Hf2ZrCo (Cmc21), -1.6% uniaxial strain along [100] by GGA-PBEsol -> density of states N(E) averaged over approximately EF ± 0.2 eV 1.116 states/eV per atom, ΔE vs. the undeformed cell 1.813 meV atom⁻¹, uniaxial stress (tension positive) -2.064 GPa
Pt3Cu4 (R3m), at 6 GPa by r²SCAN -> atomic volume 13.1 Å³ per atom
Ti2PtS6 (C2/m, No. 12), under 6 GPa pressure by HISS -> conduction-band effective mass 0.46 m_0
RbMgBiCl6 (P312, No. 149), under 3 GPa pressure by HSE06 -> onset of the high-absorption region (α ≥ 10/μm) 5.130 eV, power reflection coefficient at 589 nm 8.902 %, real refractive index (589 nm) 1.851, Im(ñ) at 589 nm 0.000, real refractive index (193 nm) 2.483, Im(ñ) at 193 nm 0.650